Calculated properties

RuCu in P4/mmm
functional: revPBE
calculated band-gap energy: 0.0 eV